Ta$_2$PtGa$_3$ in R-3m (fixed Ta$_2$PtCu$_3$ cell) was studied in r²SCAN, where its mean distance to the nearest neighbour equals 2.589 Å and its mean distance from the Ga site to its 6 nearest neighbours equals 2.458 Å. Within B3PW91, In$_2$Te$_3$ in I4$_1$md is found to have a computed smallest direct gap of 2.357 eV. Experimentally, In2Te3 (F-43m) has a smallest direct gap of 1.14 eV (298 K).